DFT results

Crystal  Space group  Case  Theory  Remark  Result
Ni3Sn-type Mn3Sn  -  Al_Sn defect, 1 in 6  GGA-PBEsol  -  average DOS within approximately ±0.4 eV of the Fermi level 1.337 states/eV per atom; spin polarization near the Fermi level 29.55 %; net spin magnetisation per cell 30.05 μ_B; largest atomic spin magnetic moment 1.688 μ_B
MoNbS4  P-6m2, hexagonal  -  optB88-vdW  -  average DOS within approximately ±0.4 eV of the Fermi level 0.369 states/eV per atom
L12 ThRh3  -  Th_i^× defect, 32-atom cell  LDA+SOC  -  average DOS within approximately ±0.4 eV of the Fermi level 0.977 states/eV per atom
Pt4S2Se3Te3  P3m1, trigonal  Cl_S defect (site 1 of 2), 16.7% Cl  LDA  -  average DOS within approximately ±0.4 eV of the Fermi level 0.362 states/eV per atom
SrPd2As2  I4/mmm, tetragonal  V_Pd^× defect, 25-atom cell  TPSS  -  average DOS within approximately ±0.4 eV of the Fermi level 0.464 states/eV per atom
RuPtCu2Al8  C222, orthorhombic  V_Al^× defect (next to 11 Al, 2 Cu, 1 Pt and 1 Ru), 36-atom cell  GGA-PBEsol  -  average DOS within approximately ±0.4 eV of the Fermi level 0.408 states/eV per atom
cubic Laves phase CaPt2  -  -  AM05  -  average DOS within approximately ±0.4 eV of the Fermi level 0.587 states/eV per atom
Al2InGaN2As2  Cmm2, orthorhombic  -  PBE+D3(BJ)  -  average DOS within approximately ±0.4 eV of the Fermi level 0.232 states/eV per atom
TaMoSSe3  P3m1, trigonal  -  r2SCAN+D3(BJ)  doubtful  average DOS within approximately ±0.4 eV of the Fermi level 0.355 states/eV per atom
CoNiTe2  P-3m1, trigonal  Sb_Te defect, 8.33% Sb  GGA-PBE  -  average DOS within approximately ±0.4 eV of the Fermi level 0.801 states/eV per atom
cubic Laves phase NbCr2  -  Ta_Nb defect, 25% Ta  GGA-PBE  doubtful  average DOS within approximately ±0.4 eV of the Fermi level 0.991 states/eV per atom
MnFe3Ni4  I4/mmm, tetragonal  Cr_Fe defect (next to 4 Fe and 8 Ni), 16.7% Cr  GGA-PBE  doubtful  average DOS within approximately ±0.4 eV of the Fermi level 0.968 states/eV per atom; spin polarization near the Fermi level -18.14 %; net spin magnetisation per cell 19.15 μ_B; largest atomic spin magnetic moment 2.852 μ_B
AlB2-type titanium diboride  -  W_Ti defect, 1 in 8  r²SCAN  -  average DOS within approximately ±0.4 eV of the Fermi level 0.200 states/eV per atom
SbAs2P  Pm, monoclinic  -  GGA-PBEsol  -  average DOS within approximately ±0.4 eV of the Fermi level 0.212 states/eV per atom; energy relative to the composition-weighted average of AsP and SbAs in their R3m forms 67.94 meV per atom
AlNbCo6  P4/mmm  neutral Al-on-Nb antisite, 32-atom cell  r²SCAN  -  average DOS within approximately ±0.4 eV of the Fermi level 0.845 states/eV per atom; spin polarization near the Fermi level -73.25 %; net spin magnetisation per cell 25.47 μ_B; largest atomic spin magnetic moment 1.546 μ_B
Ge3C  C2/m, monoclinic  -  r²SCAN  -  average DOS within approximately ±0.4 eV of the Fermi level 0.058 states/eV per atom
Si4Ge3C  P-43m  -  GGA-PBEsol  -  average DOS within approximately ±0.4 eV of the Fermi level 0.112 states/eV per atom; energy relative to the composition-weighted average of SiC and SiGe in their F-43m forms 259.7 meV per atom
Au2InGa2  P6_3/mmc, hexagonal  Au_Ga^× defect, 30-atom cell  r²SCAN  -  average DOS within approximately ±0.4 eV of the Fermi level 0.320 states/eV per atom
Pt2Bi3  P6_3/mmc, hexagonal  Pb_Bi defect (4-fold site), 16.7% Pb  LDA  -  average DOS within approximately ±0.4 eV of the Fermi level 0.493 states/eV per atom
EuAu5  P6/mmm, hexagonal  -  GGA-PBEsol  doubtful  average DOS within approximately ±0.4 eV of the Fermi level 1.001 states/eV per atom; spin polarization near the Fermi level 61.52 %
Hf2Zr2MoC5  R-3m  -  GGA-PBE  -  average DOS within approximately ±0.4 eV of the Fermi level 0.239 states/eV per atom
Zr4Co7Si6  Im-3m, cubic  -  SCAN  -  average DOS within approximately ±0.4 eV of the Fermi level 0.508 states/eV per atom
Au5CuSn6  R-3, rhombohedral  -  optB86b-vdW  -  average DOS within approximately ±0.4 eV of the Fermi level 0.350 states/eV per atom
platinum ditelluride (PtTe2)  C2/m, monoclinic  -  LDA  -  average DOS within approximately ±0.4 eV of the Fermi level 0.390 states/eV per atom
TaMo5  P4/mmm, tetragonal  -  GGA-PBEsol  -  average DOS within approximately ±0.4 eV of the Fermi level 0.555 states/eV per atom
Li2AgP  P6_3/mmc, hexagonal  -  r2SCAN+D3(BJ)  -  average DOS within approximately ±0.4 eV of the Fermi level 0.062 states/eV per atom
vaesite (nickel disulfide)  -  Se_S defect, 1 in 16  GGA-PBEsol  -  average DOS within approximately ±0.4 eV of the Fermi level 0.705 states/eV per atom
CoNiSi4  R-3m  neutral Co-on-Ni antisite, 24-atom cell  r²SCAN  -  average DOS within approximately ±0.4 eV of the Fermi level 0.216 states/eV per atom
WSTe  P3m1, trigonal  -  GGA-PBE  -  average DOS within approximately ±0.4 eV of the Fermi level 0.067 states/eV per atom
Au4In3Sn  Pmm2  -  SCAN  -  average DOS within approximately ±0.4 eV of the Fermi level 0.287 states/eV per atom
Rh3Co2Ru7  P-62m, hexagonal  -  GGA-PBE  -  average DOS within approximately ±0.4 eV of the Fermi level 1.097 states/eV per atom; spin polarization near the Fermi level 2.02 %; largest atomic spin magnetic moment 0.593 μ_B
HfTaSe4  -  Cl_Se defect (next to 1 Hf and 2 Ta) in a sheet, 6.25% Cl  GGA-PBE  -  average DOS within approximately ±0.4 eV of the Fermi level 0.323 states/eV per atom